Computed values

Li4Br3Cl in #221; DFT-PBE; V/N 20 A^3/atom